Calculated properties

Q: What does DFT-PBEsol give for a neutral phosphorus-site vacancy (V<sub>P</sub>) (site 4 of 4) in Ga<sub>6</sub>P<sub>4</sub>AsSb (Pm) (24-atom cell)?
A: The theoretical gap between filled and empty levels is 0.000 eV.

Q: What does hybrid DFT (HSE06) give for substitutional barium on the potassium site (Ba<sub>K</sub>) in FrK<sub>2</sub>As (Fm-3m) (1 in 16)?
A: The theoretical gap between filled and empty levels is 0.000 eV.

Task: estimate the hybrid DFT (HSE06) result for substitutional fluorine on the oxygen site (F<sub>O</sub>) (site 2 of 2) in Ca<sub>5</sub>CoO<sub>6</sub> (C2/m) (1 in 18).
Answer: theoretical gap between filled and empty levels 1.063 eV, net spin moment of the cell 8 μB and largest spin moment on one atom 2.744 μB

Task: estimate the DFT-PBEsol result for In substituting for B (next to 1 As and 3 P) in Al3B3P4As2 (Cm) (1 in 6).
Answer: theoretical gap between filled and empty levels 0.185 eV

Task: estimate the hybrid DFT (HSE06) result for In<sub>2</sub>PSb (Ima2).
Answer: theoretical gap between filled and empty levels 0.071 eV

Task: estimate the r2SCAN0 result for Ti<sub>2</sub>VO<sub>6</sub> (P4<sub>2</sub>/mnm).
Answer: theoretical gap between filled and empty levels 3.482 eV and largest spin moment on one atom 0.861 μB

Task: estimate the hybrid DFT (HSE06) result for substitutional cobalt on the germanium site (Co<sub>Ge</sub>) (site 1 of 2) in Ge<sub>3</sub>N<sub>4</sub> (germanium nitride) (P31c) (1 in 12).
Answer: theoretical gap between filled and empty levels 0.817 eV, net spin moment of the cell 3 μB and largest spin moment on one atom 2.580 μB

Q: What does hybrid DFT (HSE06) give for substitutional gold on the magnesium site (Au<sub>Mg</sub>) in Mg<sub>2</sub>InSbN<sub>4</sub> (Pmn2<sub>1</sub>) (1 in 8)?
A: The theoretical gap between filled and empty levels is 0.984 eV, the net spin moment of the cell is 1 μB and the largest spin moment on one atom is 0.313 μB.

Task: estimate the HSEsol result for Rb3IrO4 (I4/mmm).
Answer: theoretical gap between filled and empty levels 1.484 eV and largest spin moment on one atom 0.792 μB

Q: What does DFT-PBEsol give for a neutral antimony-site vacancy (V<sub>Sb</sub>) (site 1 of 3) in In<sub>7</sub>P<sub>4</sub>Sb<sub>3</sub> (P1) (28-atom cell)?
A: The theoretical gap between filled and empty levels is 0.000 eV.

Task: estimate the hybrid DFT (HSE06) result for P substituting for S (site 2 of 2) in Mo2S2SeTe (R3m) (25% P).
Answer: theoretical gap between filled and empty levels 0.000 eV

Task: estimate the AM05 result for substitutional tin on the phosphorus site (Sn<sub>P</sub>) (next to 4 Ga) in Ga<sub>4</sub>Al<sub>2</sub>N<sub>3</sub>P<sub>3</sub> (P2) (1 in 6).
Answer: theoretical gap between filled and empty levels 0.000 eV